{"compound": "CuPt2S4", "space_group": "P2/m", "method": "r2SCAN + SOC", "remark": "The undoped crystal's own electrons and holes change the coefficient by 10 μV/K or more up to 10¹⁹ per cm³ at 600 K and up to 10²⁰ at 900 K, and the second set's often at heavier doping and lower temperature too. Those values, of which some even have their sign reversed, hang on the gap, and on giving electrons and holes the same relaxation time. r2SCAN usually makes a gap too narrow. HSE06 gives these bands a gap of 0.98 eV", "intrinsic carrier concentration at 300 K [cm⁻³]": 2.2e+16, "intrinsic carrier concentration at 600 K [cm⁻³]": 2.4e+18, "intrinsic carrier concentration at 900 K [cm⁻³]": 1.9e+19}
{"compound": "Cs2Se3", "space_group": "Cmc2_1", "system": "electrons", "method": "HSE06 + SOC", "Seebeck coefficient S at T = 900 K and doping concentration 1e+18 cm⁻³ [μV/K]": -602, "Seebeck coefficient S at T = 900 K and doping concentration 1e+19 cm⁻³ [μV/K]": -404, "Seebeck coefficient S at T = 900 K and doping concentration 1e+20 cm⁻³ [μV/K]": -213, "Seebeck coefficient S at T = 900 K and doping concentration 1e+21 cm⁻³ [μV/K]": -57}